Computed values

Compound  Space group  Case  Functional  Remark  Result
the gas-phase reaction InEt2(hmds) + H2O → InEt2(OH) + SiMe3(NHSiMe3)  -  hmds: bis(trimethylsilyl)amido  PBE0-D3(BJ)  not checked against measurements; the saddle lies below the separated products; the reactants first form a complex; the barrier from the reactants' complex may be much higher  ΔH‡ (298 K), one step, relative to separated reactants -28.3 kJ mol⁻¹; activation entropy at 298 K and 1 bar for a single step, relative to separated reactants -167 J/(mol K)
gas-phase dissociative electron attachment e⁻ + SiEtF2 → SiF2 + C2H5⁻  -  -  r2SCAN-D4//ωB97X-D3(BJ)  not checked against measurements  thermochemical onset at 0 K 2.18 eV
gas-phase dissociative ionization e⁻ + dmamp → (CH3)2NCH2C(O)CH3 + CH3⁺ + 2 e⁻  -  parent molecule: 1-dimethylamino-2-methyl-2-propoxyl radical  r2SCAN-D4//ωB97X-D3(BJ)  not checked against measurements  thermochemical onset at 0 K 10.48 eV
fluorinated monoclinic HfO$_{2}$($\bar{1}$11) surface with 18.3 F atoms per nm²  -  one impact of a neutral 25 eV Ar atom, incident along the normal, aimed at a point 0.1 Å from the highest Hf atom, on a line that passes 0.54 Å from F 1.8 Å above the top and 0.10 Å from Hf at the top, slab at 0 K, depths below the host's highest atom, negative above it  r2SCAN molecular dynamics  one trajectory, not a mean  r(projectile–nearest atom) at t = 43.4 fs 2.22 Å; r(projectile–nearest atom) at t = 61.1 fs 2.22 Å; r(projectile–nearest atom) at t = 99.3 fs 2.24 Å; r(projectile–nearest atom) at t = 117.3 fs 2.69 Å; r(projectile–nearest atom) at t = 132.3 fs 2.80 Å; r(projectile–nearest atom) at t = 162.3 fs 3.40 Å
N at the Mo(001)/TiN(001) coincidence interface  -  Γ = 1/0.79 atoms/nm², 8:9 interface supercell, twisted by 45°, TiN lattice strained -0.7% and -0.7%  RPBE  the same calculation in r2SCAN missed its lab check; an idealized interface, with no sites tried inside the TiN  Rice-Wang embrittlement energy per solute atom, signed negative for embrittlers and positive for cohesion enhancers, solute ending up on the TiN fracture surface 2.05 eV
clean α-Al$_{2}$O$_{3}$(0001) slab  -  C atom (bonded to 3 H and C; C-C 1.55 Å; one of 3 alike) of intact adsorbed W(NtBu)2(NMe2)2, 0.73 nm⁻² coverage  HSE06 ΔSCF on r2SCAN+rVV10 geometries  its lab check passed, but had no case like this  C 1s XPS peak position on a binding-energy scale zeroed at the adsorbate-free surface's vacuum level and calibrated with one measured line 290.81 eV
beta-Ga2O3  C2/m  As on O's site, on the O site with 3 Ga neighbours at a mean 1.91 Å, net spin 1 μB at charge 0 and 0 μB at charge -1  HISS  one charge is never the lowest (negative U); such values missed their lab check  reorganization energy in charge state 0, from the optimized geometry of charge state -1 1.17 eV; Huang–Rhys S of the final charge state 0 after a vertical transition at the geometry of charge state -1 40; 1D effective phonon energy ħΩ, charge 0, 0/-1 CCD 24 meV; reorganization energy in charge state -1, from the optimized geometry of charge state 0 1.20 eV; Huang–Rhys S of the final charge state -1 after a vertical transition at the geometry of charge state 0 39; 1D effective phonon energy ħΩ, charge -1, 0/-1 CCD 26 meV
atomic H adsorbed on Si-terminated tetragonal MoSi2(112) precovered with 16.9 F per nm²  -  1.24 nm² cell  rev-vdW-DF2  the surface itself rearranges; may include a further rebuilding of the surface  shortest H–Mo bond length between adsorbate and surface 1.75 Å; shortest H–Si bond length between adsorbate and surface 1.78 Å
(2×1) Si(100) with one hydrogen atom chemisorbed on each atom of the surface dimers  -  etch step (*Si)2(*SiH)Si(CH3) + HF(g) → (*Si)2SiF(CH3) + *SiH2 (HF breaking the Si-Si dimer bond), in-plane cell area of 1.18 nm²  HSE06-D3(BJ)//r2SCAN+rVV10 with a ωB97M-V cluster correction  r2SCAN+rVV10 missed its lab check on barriers  forward barrier from the adsorbed state 1.72 eV; barrier height relative to the separated reactants 1.58 eV; reverse barrier 2.84 eV
organosilicate glass (SiCOH) with CH3/Si = 2/3 (Si$_{27}$C$_{18}$O$_{45}$H$_{54}$ model)  -  reaction Si-O + H2S → Si-SH + H-O of one molecule with one Si-O bond, scission of a representative 1.62 Å bond, with 3 O and 1 C around the attacked silicon and 2 Si subtending 150° at the leaving oxygen  r2SCAN+rVV10  this method missed its lab check on reaction energies; the glass is a bond-switching model  reaction free energy (25 °C, 1 bar of each gas) 1.51 eV; reaction free energy (400 °C, 1 bar of each gas) 2.10 eV; reaction free energy (900 °C, 1 bar of each gas) 2.85 eV
electron-attachment-induced cleavage of vapor-phase OCH$_{2}$CF$_{3}$ into neutral CF$_{3}$CH$_{2}$ and the atomic oxygen anion  -  parent molecule: 2,2,2-trifluoroethoxyl radical  CCSD(T)//ωB97X-D3(BJ)  not checked against measurements  thermochemical onset at 0 K 2.42 eV
hydrogen-passivated (2×1) reconstruction of the silicon (001) surface, outside the reaction site  -  reaction Br* + H* → HBr(g) (recombinative desorption) at the two atoms of one dimer (Si-Br and Ge-H), surface supercell of 2.36 nm²  ωB97M-V//r2SCAN+rVV10 with a CCSD(T) cluster correction  not checked against measurements  reaction energy with products at infinite separation 2.80 eV
gaseous BCl2(OiPr)⁻  -  doublet, anion of: dichloro(isopropoxy)borane  ωB97X-D3(BJ)  the ion is at best metastable  highest chlorine atomic spin population (Hirshfeld) 0.12; Hirshfeld spin on the isopropoxo ligand 0.14
3C-carborundum  -  silicon vacancy, charge-state-specific ground-state geometry  DFT-HSE06  the spin is unsure; not checked against measurements  ε(0/-1) − E$_{VBM}$ at ΔV/V = -1.5% (hydrostatic) 1.355 eV; ε(0/-1) − E$_{VBM}$ at ΔV/V = +1.5% (hydrostatic) 1.406 eV; charge transition level ε(0/-1) relative to the VBM at -2% biaxial strain in the (001) plane, most favorable defect orientation 1.292 eV; charge transition level ε(0/-1) relative to the VBM at +2% biaxial strain in the (001) plane, most favorable defect orientation 1.317 eV; ε(0/-1) − E$_{VBM}$ for the lowest-energy orientation under [110] uniaxial stress at -1% strain 1.308 eV; ε(0/-1) − E$_{VBM}$ for the lowest-energy orientation under [110] uniaxial stress at +1% strain 1.365 eV
the gas-phase reaction MnCp(CO)2(CNMe) → MnCp(CO)2 + CNMe  -  CNMe: methyl isocyanide  a collision-limit estimate on CCSD(T)//PBE0-D3(BJ)  not checked against measurements; a ground state's spin is unsure  log10 of the upper limit to the high-pressure-limit rate constant (s⁻¹) at 200 °C -6.0; log10 of the upper limit to the high-pressure-limit rate constant (s⁻¹) at 300 °C -1.6; log10 of the upper limit to the high-pressure-limit rate constant (s⁻¹) at 400 °C 1.5
polar orthorhombic (Pca21) HfO$_{2}$ with La on 6.25% of the cation sites and compensating vacancies on 1.56% of the O sites  -  (001)-oriented film, ε = -3% (biaxial), one Hf$_{30}$La$_{2}$O$_{63}$ special quasirandom structure, monodomain, x1 along the long cell axis, x3 along P referenced to fluorite  DFT (LDA)  not checked against measurements; functionals disagree widely  piezoelectric coefficient e$_{33}$ -0.50 C m⁻²